Simulation summary

According to r2SCAN, an extra Ru atom in amorphous Y2O3 (charge -1, mean over cells' lowest sites) (remark: this method missed its lab check; a learned potential made the glass; charge or spin leaves the guest in some cells) has a d_min(Ru–X), X = any neighbouring atom of 2.13 Å.
At the r2SCAN level, ruthenium interstitial in amorphous Ge2As3Se5 (charge state q = -1, lowest-energy site per supercell, averaged over supercells) (remark: this method missed its lab check; a learned potential made the glass; the guest binds to a flaw of the glass in some cells) shows a d_min(Ru–X), X = any neighbouring atom of 2.41 Å.